Calculated properties

monoclinic K2ZnPd2O6 [C2/m] by r2SCAN + SOC → valence spin splitting 0.00 meV, valence spin splitting coefficient α 0.00 eV Å, conduction spin splitting 0.00 meV, conduction spin splitting coefficient α 0.00 eV Å
HfNiPdZn [I-4m2] by r2SCAN meta-GGA → interband ε2 (3 eV) 16, interband ε2 (5 eV) 11
monoclinic Rb2Ra2O3 [C2/m] by r2SCAN+rVV10 → hole mass (along b) 1.3 m_e, hole mass (along a) 2.0 m_e
monoclinic La2CuIrO6 [C2/m] by r2SCAN meta-GGA → mean electron mass 3.00 electron masses